Computed values

amorphous form of InGaZnO4, Ga atom (neighbours O at 1.85, 1.85 and 1.86 Å; H at 1.63 Å; nearest metal Zn at 3.17 Å; 1.63 Å from the defect) at an O vacancy holding one H (charge +1; as H on metal; the missing O was bonded to 2 Ga and 1 Zn; nearest metals Ga at 1.8 Å, Zn at 2.0 Å, Ga at 2.8 Å, Zn at 3.2 Å and In at 3.3 Å) / LAK ΔSCF on r²SCAN geometries (remark: not checked against measurements; a learned potential made the glass; without the cell's charged background, about 0.2 eV higher per unit of positive charge) / Ga 2p core-level binding energy shift relative to the Ga average in the defect-free film: 0.41 eV
a-In–Ga–Zn–O with cation ratio In:Ga:Zn = 4:1:1, Ga atom (neighbours O at 1.89, 1.96, 1.96 and 1.99 Å; H at 1.62 Å; nearest metal In at 3.21 Å; 1.62 Å from the defect) at an O vacancy holding two H (charge 0; as two H on metals; the missing O was bonded to 3 In and 1 Ga; nearest metals In at 2.2 Å, In at 2.2 Å, In at 2.2 Å, Ga at 2.3 Å and In at 3.1 Å) / LAK ΔSCF on r²SCAN geometries (remark: not checked against measurements; a learned potential made the glass) / Ga 2p core-level binding energy shift relative to the Ga average in the defect-free film: -0.29 eV
a-In–Ga–Zn–O with cation ratio In:Ga:Zn = 1:1:4, Ga atom (neighbours O at 1.79, 1.83, 1.87 and 1.91 Å; nearest metal Ga at 3.05 Å), melt-quench model no. 2, without defects / LAK ΔSCF on r²SCAN geometries (remark: not checked against measurements; a learned potential made the glass) / Ga 2p core-level binding energy shift relative to the Ga average in the defect-free film: 0.22 eV
Al2O3 on As-terminated In0.5Ga0.5As(001), Ga atom (bonded to 4 As at 2.49 to 2.83 Å; 2.5 Å from the defect's centre; 2.5 Å into the In0.5Ga0.5As from the interface) at an As dangling bond (backed by one As, one Ga and one In) (charge -1; 1.0 Å into the In0.5Ga0.5As from the interface) in a stack / r²SCAN ΔSCF on HSE06 geometries (remark: atoms' shifts narrowly missed their lab check; one small model of the interface; the alloy is an ordered stand-in) / Ga 2p core-level shift (CLS) from the mean binding energy inside the In0.5Ga0.5As in the absence of the defect: -0.19 eV
a-HfO2 on a-InGaZnO4, Ga atom (bonded to 5 O at 1.83 to 2.04 Å; 2.6 Å from the defect's centre; 1.0 Å into the amorphous InGaZnO4 from the interface) at interstitial H (charge +1; 0.5 Å into the amorphous HfO2 from the interface) in a stack / r²SCAN ΔSCF on HSE06 geometries (remark: atoms' shifts narrowly missed their lab check; one small model of the interface) / Ga 2p binding energy shift relative to the average inside the defect-free amorphous InGaZnO4: 0.09 eV
a-In–Ga–Zn–O with cation ratio In:Ga:Zn = 1:3:6, Ga atom (neighbours O at 1.75, 1.76 and 1.77 Å; nearest metal Zn at 3.01 Å; 2.41 Å from the defect) at an O vacancy (charge +2; the missing O was bonded to 2 Ga and 2 Zn; nearest metals Zn at 2.4 Å, Ga at 2.4 Å, Zn at 2.5 Å, Ga at 3.0 Å and Zn at 3.1 Å) / r²SCAN ΔSCF (remark: not checked against measurements; a learned potential made the glass; without the cell's charged background, about 0.2 eV higher per unit of positive charge) / Ga 2p core-level binding energy shift relative to the Ga average in the defect-free film: 0.78 eV
amorphous In-Ga oxide (In:Ga = 1:2), Ga atom (neighbours O at 1.90, 1.91, 1.98, 2.00, 2.14 and 2.33 Å; nearest metal Ga at 2.99 Å), defect-free, quenched sample 2 / LAK ΔSCF on r²SCAN geometries (remark: not checked against measurements; a learned potential made the glass) / Ga 2p core-level binding energy shift relative to the Ga average in the defect-free film: -0.11 eV
a-In–Ga–Zn–O with cation ratio In:Ga:Zn = 2:1:1, Ga atom (neighbours O at 1.88, 1.92, 1.97 and 1.98 Å; H at 1.78 Å; nearest metal Zn at 3.04 Å; 1.78 Å from the defect) at interstitial H (charge -1; as H on metal; nearest metals Ga at 1.8 Å, In at 2.0 Å, Zn at 2.5 Å, In at 3.1 Å and Ga at 3.2 Å) / LAK ΔSCF on r²SCAN geometries (remark: not checked against measurements; a learned potential made the glass; usually not the lowest form at this charge; without the cell's charged background, about 0.2 eV higher per unit of positive charge) / Ga 2p core-level binding energy shift relative to the Ga average in the defect-free film: 0.00 eV
wurtzite GaN (space group P63mc), interstitial Pt, charge +2, atom: Ga with 3 N at 1.86 to 2.08 Å and 1 Pt at 2.32 Å, 2.3 Å from the defect / PBEsol ΔSCF on r²SCAN geometries (remark: such values missed their lab check, which had only other elements) / Ga 2p binding energy shift with respect to the pristine bulk: 1.32 eV
amorphous Ga2O3, Ga atom (neighbours O at 1.83, 1.85, 1.85 and 1.90 Å; nearest metal Ga at 2.80 Å), defect-free, quenched sample 1 / LAK ΔSCF on r²SCAN geometries (remark: not checked against measurements; a learned potential made the glass) / Ga 2p core-level binding energy shift relative to the Ga average in the defect-free film: 0.19 eV
amorphous In-Ga-Zn oxide (In:Ga:Zn = 1:4:1), Ga atom (with a share of the trapped electrons; neighbours O at 1.84, 1.85 and 1.97 Å; nearest metal Ga at 2.46 Å; 1.34 Å from the defect) at an O vacancy (charge 0; the missing O was bonded to 1 In and 2 Ga; nearest metals Ga at 1.3 Å, Ga at 1.6 Å, In at 2.2 Å, In at 3.4 Å and Ga at 3.4 Å) / HSE06 ΔSCF on r²SCAN geometries (remark: not checked against measurements; a learned potential made the glass) / Ga 2p core-level binding energy shift relative to the Ga average in the defect-free film: -0.44 eV
Ga-Zn-O in the amorphous phase (Ga:Zn at. ratio 1:5), Ga atom (neighbours O at 1.78, 1.81 and 1.89 Å; H at 1.66 Å; nearest metal Zn at 2.82 Å; 1.66 Å from the defect) at an O vacancy holding two H (charge 0; as two H on metals; the missing O was bonded to 2 Ga and 1 Zn; nearest metals Ga at 1.7 Å, Zn at 1.9 Å, Ga at 2.9 Å, Zn at 3.4 Å and Zn at 3.6 Å) / HSE06 ΔSCF on r²SCAN geometries (remark: not checked against measurements; a learned potential made the glass; includes a lasting rearrangement of the glass) / Ga 2p core-level binding energy shift relative to the Ga average in the defect-free film: -0.10 eV
Ga-Zn-O in the amorphous phase (Ga:Zn at. ratio 1:1), Ga atom (neighbours O at 1.84, 1.86, 1.89 and 1.97 Å; nearest metal Zn at 3.02 Å; 2.04 Å from the defect) at an O vacancy (charge +2; the missing O was bonded to 2 Ga and 1 Zn; nearest metals Ga at 1.9 Å, Ga at 2.0 Å, Zn at 2.2 Å, Zn at 3.1 Å and Ga at 3.2 Å) / HSE06 ΔSCF on r²SCAN geometries (remark: not checked against measurements; a learned potential made the glass; without the cell's charged background, about 0.2 eV higher per unit of positive charge) / Ga 2p core-level binding energy shift relative to the Ga average in the defect-free film: 0.85 eV
a-In–Ga–Zn–O with cation ratio In:Ga:Zn = 1:3:2, Ga atom (with a share of the trapped electrons; neighbours O at 1.89, 1.90 and 1.96 Å; nearest metal Ga at 2.49 Å; 2.37 Å from the defect) at interstitial H (charge -1; as a hydroxyl; nearest metals Zn at 2.3 Å, Ga at 2.4 Å, Ga at 2.4 Å, In at 2.8 Å and In at 3.2 Å) / HSE06 ΔSCF on r²SCAN geometries (remark: not checked against measurements; a learned potential made the glass; metals trap two of the electrons, and in HSE06 such forms are almost never as stable as charge +1; includes a lasting rearrangement of the glass; without the cell's charged background, about 0.2 eV higher per unit of positive charge) / Ga 2p core-level binding energy shift relative to the Ga average in the defect-free film: 0.04 eV
CuAu-type InGaAs2, Ga vacancy defect (VGa), In and Ga in alternate (001) planes (the real alloy is mostly random), charge -3, atom: Ga with 4 As at 2.42 to 2.52 Å, 4.1 Å from the defect / PBEsol ΔSCF on r²SCAN geometries (remark: such values missed their lab check, which had only other elements; one k-point can split like atoms by about 0.3 eV) / Ga 2p binding energy shift with respect to the pristine bulk: -0.75 eV
In-Ga-O in the amorphous phase (In:Ga at. ratio 1:5), Ga atom (neighbours O at 1.82, 1.83, 1.85 and 1.92 Å; nearest metal Ga at 2.80 Å; 2.62 Å from the defect) at interstitial H (charge +1; as a hydroxyl; nearest metals Ga at 2.4 Å, Ga at 2.6 Å, In at 2.7 Å, Ga at 2.9 Å and Ga at 3.6 Å) / LAK ΔSCF on r²SCAN geometries (remark: not checked against measurements; a learned potential made the glass; without the cell's charged background, about 0.2 eV higher per unit of positive charge) / Ga 2p core-level binding energy shift relative to the Ga average in the defect-free film: 0.16 eV